DFT results

r²SCAN shifted to the HSE06 gap+SOC run on Sr6Bi2SbN in P21/c, No. 14 finished: n(0) = 3.09, optical dielectric constant = 9.52, index of refraction at 589 nm = 3.74, long-wavelength birefringence = 0.115, birefringence (λ = 589 nm) = 0.296, threshold energy for direct absorption of 1 per micrometer = 0.76 eV
r²SCAN+U shifted to the HSE06 gap run on LiBiCoF6 in P-31c finished: n(0) = 1.64, optical dielectric constant = 2.67, index of refraction at 589 nm = 1.66, long-wavelength birefringence = 0.006, birefringence (λ = 589 nm) = 0.007, νd = 43
r²SCAN shifted to the HSE06 gap+SOC run on BiCuSe2 in Pnma finished: n(0) = 4.03, optical dielectric constant = 16.2, index of refraction at 589 nm = 4.04, long-wavelength birefringence = 0.280, birefringence (λ = 589 nm) = 0.036, threshold energy for direct absorption of 1 per micrometer = 0.98 eV
r²SCAN shifted to the HSE06 gap run on Rb3Ir2H9 in P63/mmc, No. 194 finished: n(0) = 1.79, optical dielectric constant = 3.20, index of refraction at 589 nm = 1.83, long-wavelength birefringence = 0.166, birefringence (λ = 589 nm) = 0.187, νd = 24
r²SCAN shifted to the HSE06 gap run on SrZrO3 in P4/mbm, No. 127 finished: n(0) = 1.98, optical dielectric constant = 3.92, index of refraction at 589 nm = 2.02, long-wavelength birefringence = 0.008, birefringence (λ = 589 nm) = 0.008, νd = 38
r²SCAN+U shifted to the HSE06 gap run on Co2(AsO4)(OH) in Pnnm finished: n(0) = 1.77, optical dielectric constant = 3.13, index of refraction at 589 nm = 1.80, long-wavelength birefringence = 0.015, birefringence (λ = 589 nm) = 0.017, νd = 35
r²SCAN+rVV10 shifted to the HSE06 gap run on C13H18N2O5 in P21, No. 4 finished: n(0) = 1.66, optical dielectric constant = 2.76, index of refraction at 589 nm = 1.69, long-wavelength birefringence = 0.165, birefringence (λ = 589 nm) = 0.186, νd = 35
r²SCAN shifted to the HSE06 gap run on CaOsF6 in R-3, No. 148 finished: n(0) = 1.54, optical dielectric constant = 2.36, index of refraction at 589 nm = 1.56, long-wavelength birefringence = 0.023, birefringence (λ = 589 nm) = 0.048, threshold energy for direct absorption of 1 per micrometer = 2.36 eV